{"compound": "hexagonal GaN", "system": "interstitial Ti, charge +2, spin 1, about C3v symmetry, nucleus: Ga with 4 N at 1.90 to 2.03 Å and 1 Ti at 2.65 Å, 2.65 Å from the atom with the most spin, mean of 3 alike", "method": "PBEsol on HSE06 geometries", "remark": "the isotropic part lacks core polarization", "⁶⁹Ga isotropic hyperfine coupling [MHz]": -10.5, "axial hyperfine coupling constant b of ⁶⁹Ga (with A∥ = a + 2b) [MHz]": -1.41}
{"compound": "beta-Ga₂O₃", "system": "defect pair of Al incorporated on the Ga sublattice and a Ga-site vacancy, charge -1, spin 1, on the Ga site with 4 O at a mean 1.84 Å and the Ga site with 4 O at a mean 1.84 Å, about C2h symmetry, nucleus: Ga with 6 O at 1.92 to 2.11 Å, 3.46 Å from the atom with the most spin, mean of 2 alike", "method": "PBEsol on HSE06 geometries", "remark": "the isotropic part lacks core polarization", "⁶⁹Ga isotropic hyperfine coupling [MHz]": -2.83, "axial hyperfine coupling constant b of ⁶⁹Ga (with A∥ = a + 2b) [MHz]": 0.17}